## C$_8$Rb (space group P6/mmm), -2% uniaxial strain along [0001]
DFT-LDA results
lattice constant a: 4.936 Å
lattice constant c: 5.399 Å
density: 2.647 g/cm³
mean distance to the nearest neighbour: 1.606 Å
shortest distance from C to its first shell of neighbours: 1.425 Å
longest distance from C to its first shell of neighbours: 1.425 Å

## Cr5Te8 (space group P-3m1), +1% biaxial strain in the (0001) plane
GGA-PBE results
lattice constant a: 7.971 Å
lattice constant c: 6.107 Å
density: 6.330 g/cm³
mean distance to the nearest neighbour: 2.744 Å
shortest distance from Cr to its first shell of neighbours: 2.727 Å
longest distance from Cr to its first shell of neighbours: 3.053 Å

## NiAs-type CuSn, +1.5% uniaxial strain along [0001]
GGA-PBE results
lattice constant a: 4.187 Å
lattice constant c: 5.145 Å
density: 7.747 g/cm³
mean distance to the nearest neighbour: 2.655 Å
shortest distance from Sn to its first shell of neighbours: 2.738 Å
longest distance from Sn to its first shell of neighbours: 2.738 Å
experimental value: unstrained CuSn (NiAs type, P63/mmc): a = 4.198, c = 5.096 Å

## Ti2NiCu (space group P21/m), +0.75% uniaxial strain along [001]
DFT-LDA results
lattice constant a: 6.036 Å
lattice constant b: 3.006 Å
lattice constant c: 6.470 Å
density: 6.946 g/cm³
mean distance to the nearest neighbour: 2.474 Å
shortest distance from Cu to its first shell of neighbours: 2.491 Å

## O$_8$Si$_3$Sn (space group Fmm2)
GGA-PBE results
lattice constant a: 5.474 Å
lattice constant b: 13.10 Å
lattice constant c: 13.74 Å
density: 2.231 g/cm³
mean distance to the nearest neighbour: 1.650 Å
shortest distance from O to its first shell of neighbours: 1.613 Å

## TiCo6Ge6 (space group P6/mmm), -3.6% biaxial strain in the (11-20) plane
GGA-PBEsol results
lattice constant a: 4.864 Å
lattice constant c: 7.367 Å
density: 8.932 g/cm³
mean distance to the nearest neighbour: 2.347 Å
shortest distance from Ti to its first shell of neighbours: 2.465 Å
longest distance from Ti to its first shell of neighbours: 3.142 Å

## O$_6$OsTc (space group P4/mmm), at 8 GPa
GGA-PBEsol results
lattice constant a: 5.213 Å
lattice constant c: 3.680 Å
density: 6.376 g/cm³
mean distance to the nearest neighbour: 1.840 Å
shortest distance from Os to its first shell of neighbours: 1.840 Å
change in volume: -3.026 %

## beta-Mo$_2$N, -2.4% biaxial strain in the (001) plane
GGA-PBEsol results
lattice constant a: 4.115 Å
lattice constant c: 8.149 Å
density: 9.912 g/cm³
mean distance to the nearest neighbour: 2.058 Å
shortest distance from Mo to its first shell of neighbours: 2.058 Å
longest distance from Mo to its first shell of neighbours: 2.101 Å
experimental value: unstrained Mo2N (β, tetragonal, I41/amd): a = 4.204 Å, density 9.3 g/cm³

## MnFeCo6 (space group Fm-3m)
GGA-PBE results
lattice constant a: 7.080 Å
mean distance from the Co site to its 12 nearest neighbours: 2.503 Å

## SrPtAs (space group P63/mmc), -1.2% uniaxial strain along [1-100]
GGA-PBE results
lattice constant a: 4.264 Å
lattice constant c: 9.123 Å
density: 8.194 g/cm³
mean distance to the nearest neighbour: 2.757 Å
shortest distance from As to its first shell of neighbours: 2.467 Å
longest distance from As to its first shell of neighbours: 2.476 Å
experimental value: unstrained SrPtAs (modified Ni2In type, P63/mmc): a = 4.246, c = 8.967 Å

## Si3C2Ge (space group Cm), -0.8% biaxial strain in the (001) plane
GGA-PBEsol results
lattice constant a: 14.42 Å
lattice constant b: 3.108 Å
lattice constant c: 7.048 Å
density: 3.900 g/cm³
mean distance to the nearest neighbour: 1.971 Å
shortest distance from C to its first shell of neighbours: 1.872 Å

## Br$_2$InP$_2$V (space group P$\bar{6}$m2), +0.5% biaxial strain in the (0001) plane
PBE+D3(BJ) results
lattice constant a: 3.685 Å
lattice constant c: 11.74 Å
density: 4.661 g/cm³
mean distance to the nearest neighbour: 2.602 Å
shortest distance from In to its first shell of neighbours: 2.920 Å
longest distance from In to its first shell of neighbours: 2.920 Å

## Al$_2$N$_6$Sc$_3$Y (space group C2), -1% biaxial strain in the (001) plane
GGA-PBE results
lattice constant a: 5.478 Å
lattice constant b: 9.290 Å
lattice constant c: 5.538 Å
density: 4.558 g/cm³
mean distance to the nearest neighbour: 2.131 Å
shortest distance from N to its first shell of neighbours: 2.040 Å

## As$_2$In$_5$PSb$_2$ (space group R3m), at 0.5 GPa
GGA-PBE results
lattice constant a: 4.450 Å
lattice constant c: 54.63 Å
density: 5.310 g/cm³
mean distance to the nearest neighbour: 2.692 Å
shortest distance from In to its first shell of neighbours: 2.570 Å
longest distance from In to its first shell of neighbours: 2.857 Å

## wurtzite GeSi
GGA-PBE results
lattice constant a: 3.952 Å
lattice constant c: 6.527 Å
density: 3.789 g/cm³
mean distance to the nearest neighbour: 2.425 Å

## Co$_2$NiRu$_2$Si$_{10}$ (space group R3m)
GGA-PBE results
lattice constant a: 3.807 Å
lattice constant c: 49.54 Å
density: 5.285 g/cm³
mean distance to the nearest neighbour: 2.350 Å
shortest distance from Ni to its first shell of neighbours: 2.339 Å
longest distance from Ni to its first shell of neighbours: 2.371 Å